{"compound": "cubic AlLaO₃", "system": "ε_biax = +2% in the (111) plane", "method": "r2SCAN", "remark": "doubtful", "hole conductivity effective mass (directional harmonic mean) [m₀]": 0.936}